Computed values

2H-tin disulfide / DFT-HSE06 / calculated Eg 2.39 eV [expt.: band gap = 2.2 eV (CdI2 type, berndtite)]